* monoclinic Mg2CdIn2SiO8 [Cm], under biaxial strain of -0.8% in the (001) plane: PET-OMAD-S (machine-learned potential) E_strained − E_unstrained 1.056 meV atom⁻¹, average of the two in-plane principal stresses (tension taken as positive) -1.762 GPa
* hexagonal MoAl5 [P6322], under uniaxial strain of +1% in the [0001] direction: PET-OMat-S (machine-learned potential) E_strained − E_unstrained 1.120 meV atom⁻¹, σ (uniaxial, tension positive) 2.434 GPa
* trigonal HgCdSTe [P3m1], under uniaxial strain of +1.5% in the [11-20] direction: Stillinger-Weber (force field) E_strained − E_unstrained 1.072 meV atom⁻¹, σ (uniaxial, tension positive) 0.804 GPa
* SnSeTe, nanosheet, biaxial in-plane strain ε = +1.2%: MACE-MPA-0 (machine-learned potential) E_strained − E_unstrained 2.415 meV atom⁻¹, mean in-plane stress (σxx + σyy)/2 (negative in compression) 0.672 N/m
* trigonal PdAu3Sn [P3m1], under biaxial strain of -2.25% in the (0001) plane: DFT (r2SCAN) (remark: doubtful) E_strained − E_unstrained 8.030 meV atom⁻¹
* hexagonal ordered Mo0.5W0.5S2 [P-6m2], under biaxial strain of -2% in the (0001) plane: GFN1-xTB (tight binding) (remark: doubtful: it relaxed to a cell whose proportions differ from the given one's by over 8%) E_strained − E_unstrained 9.622 meV atom⁻¹, average of the two in-plane principal stresses (tension taken as positive) -4.604 GPa
* Cu3VSeS3 [R3m], +0.75% biaxial strain in the (0001) plane: DFT (PBEsol) E_strained − E_unstrained 0.385 meV atom⁻¹, average of the two in-plane principal stresses (tension taken as positive) 0.563 GPa
* tetragonal MnFe2CoNi8 [P4/mmm], under uniaxial strain of -1.5% in the [001] direction: PET-OMat-S (machine-learned potential) E_strained − E_unstrained 1.194 meV atom⁻¹, σ (uniaxial, tension positive) -2.246 GPa